Calculated properties

an isolated pair of neutral Cu and Lu atoms, lowest electronic state found, positive if the Lu end is positive / scalar-relativistic r2SCAN / dipole moment (0.8 Å apart) 4.00 D / dipole moment (0.9 Å apart) 4.06 D / dipole moment (1 Å apart) 4.18 D / dipole moment (1.1 Å apart) 4.25 D / dipole moment (1.2 Å apart) 4.23 D / dipole moment (1.3 Å apart) 4.22 D
amorphous oxide with a metal composition of In:Ga:Zn = 1:1:4, nearest metal to an H on metal at an O vacancy holding one H (charge +1) / LAK on r2SCAN geometries (remark: such values missed their lab check; a learned potential made the glass; some sites include a lasting rearrangement of the glass) / size of the quadrupole coupling C_Q of ⁶⁷Zn (mean over 6 sites where that is Zn) 19.1 MHz / size of the quadrupole coupling C_Q of ⁶⁷Zn (lowest of 6 sites where that is Zn) 5.9 MHz / size of the quadrupole coupling C_Q of ⁶⁷Zn (highest of 6 sites where that is Zn) 35.9 MHz / scatter (1σ) of the size of the quadrupole coupling C_Q of ⁶⁷Zn (over 6 sites where that is Zn) 10.1 MHz / size of the quadrupole coupling C_Q of ⁷¹Ga (mean over 5 sites where that is Ga) 20.8 MHz / size of the quadrupole coupling C_Q of ⁷¹Ga (lowest of 5 sites where that is Ga) 9.8 MHz
amorphous oxide with a metal composition of In:Ga:Zn = 2:2:1, O atom (bonded to 1 In and 2 Zn; 3.23 Å from the defect) at interstitial H (charge -1; as a hydroxyl; nearest metals Zn at 2.4 Å, Zn at 2.5 Å, In at 2.8 Å, In at 2.9 Å and In at 2.9 Å) / HSE06 on r2SCAN geometries (remark: such values missed their lab check; a learned potential made the glass; metals trap two of the electrons, and in HSE06 such forms are almost never as stable as charge +1; includes a lasting rearrangement of the glass) / quadrupole coupling C_Q of ¹⁷O 5.14 MHz
lithium- and silicon-codoped wurtzite AlN, with 2.08% and 4.17% of cation sites occupied, respectively, stress-free, one quasi-random Al45Si2LiN48 cell, single domain / DFT-LDA (remark: the same calculation in r2SCAN+rVV10 missed its lab check) / piezoelectric constant d33 6.2 pm/V / piezoelectric constant d31 -2.5 pm/V / piezoelectric constant d15 -3.2 pm/V / piezoelectric constant d33,f of a clamped film (along c) 4.62 pm/V
interstitial O in amorphous In-Zn-O with an In/Zn atomic ratio of 1/1, at a site where it rests at charge 0 as a peroxide ion, with O bonded to Zn at 1.98 Å, Zn at 2.10 Å, In at 2.62 Å, and O bonded to Zn at 2.03 Å, In at 2.11 Å, Fermi level at the conduction band minimum, against ½O2 / r2SCAN meta-GGA (remark: a learned potential made the glass; not checked against measurements, and a related check on crystals missed; a single hole may be bound too weakly; one site in one model) / formation energy (charge -1) 0.50 eV
amorphous ZrSiO4, reaction Si-O + H2O → Si-OH + H-O of one molecule with one Si-O bond, at one 1.62 Å bond picked for a low product, with the attacked Si bonded to 4 O, and the leaving O to 1 Si and 2 Zr at angles of 90° and 171° to the bond / transition-state theory on r2SCAN+rVV10 (remark: not checked against measurements; a learned potential made the glass; other bonds change too; may be several orders of magnitude too high; the search is unsure in glasses with a metal; the attacked bond doesn't fully break; a higher saddle may lie on the way; no tunnelling or back reaction) / log10 of the rate per bond in s⁻¹ (in equilibrium with the gas at 1 bar, 25 °C) -2.2
Lu2Ir3Si5 (space group Ibam), r2SCAN structure, axes c < a < b / HSE06 hybrid DFT / ballistic conductance per area (across the (001) plane) 0.287 ×10¹⁵ S/m² / ballistic conductance per area (across the (100) plane) 0.225 ×10¹⁵ S/m² / ballistic conductance per area (across the (010) plane) 0.251 ×10¹⁵ S/m² / ballistic conductance per area (across the (110) plane) 0.249 ×10¹⁵ S/m² / ballistic conductance per area (across the (101) plane) 0.279 ×10¹⁵ S/m² / ballistic conductance per area (across the (011) plane) 0.277 ×10¹⁵ S/m²
gas-phase reaction Sn(tBu)(NMe2)3 + HF → SnF(NMe2)3 + isobutane / PBE0-D3(BJ) (remark: not checked against measurements) / reaction enthalpy at 298 K -86.2 kJ/mol / reaction entropy at 298 K and 1 bar 37 J/(mol K)
beta-Ga2O3 (space group C2/m), Ca on Ga's site next to interstitial H, charge 0, at a 6-fold site of Ga, C1 symmetry / r2SCAN meta-GGA / bond length H-O (at the defect, 80-site cell, one k-point) 1.006 Å / distance H···O (to the nearest acceptor that the defect's H faces, 80-site cell, one k-point) 1.607 Å / net spin moment 0 μB
densified a-SiO2, one Kr atom, at one cell's bottleneck, in a ring of 8 Si and 8 O atoms, centred 1.84 Å from the nearest atom of the undisturbed glass, closest contact Kr to O 2.57 Å / transition-state theory on r2SCAN+rVV10 (remark: not checked against measurements; the glass is a bond-switching model; uncertain by an order of magnitude or more; a real film may be far more permeable) / log10 of the permeability in mol/(m s Pa) (that cell's, dilute gas, 25 °C) -51.2 / log10 of the permeability in mol/(m s Pa) (that cell's, dilute gas, 200 °C) -37.6 / log10 of the permeability in mol/(m s Pa) (that cell's, dilute gas, 400 °C) -30.7 / log10 of the permeability in mol/(m s Pa) (that cell's, dilute gas, 900 °C) -23.7
atomic O adsorbed on Al/Ni-terminated NiAl(110) precovered with 4.3 CO per nm², 0.94 nm² cell / r2SCAN+rVV10//rev-vdW-DF2 (remark: the same calculation in rev-vdW-DF2 missed its lab check on clean surfaces) / formation energy (against H2O(g) and H2(g)) -1.26 eV / change in adsorption energy from the clean surface (positive if weaker) -0.43 eV
Si4O5N2 on a Si(001) substrate, Si dangling bond (backed by three Si, a model of the Pb1 centre) with added SH near the interface, 1.1 Å into the Si from interface 2 / TASK (remark: one site in one model; one charge is only metastable; a lower structure may be missing; the same calculation in HSE06 missed its lab check) / transition level above valence band of Si (+1/0) -0.53 eV